{"formula": "bare TiN(100) slab", "case": "tricarbonyl(trimethylenemethane)ruthenium adsorbed on a full inhibitor layer of thiophene (bound by thiophene → C4H3S* + ½ H2; 3.9 per nm²), less one molecule per cell,, 1.78 nm² periodic slab model", "xc": "r2SCAN+rVV10", "d(O_ads–Ti_surf), shortest [angstrom]": 2.29, "precursor Ru height above the top non-hydrogen atom of the undisturbed layer [angstrom]": -0.5, "net molecular charge in the adsorbed state (Bader partitioning) [e]": -0.09}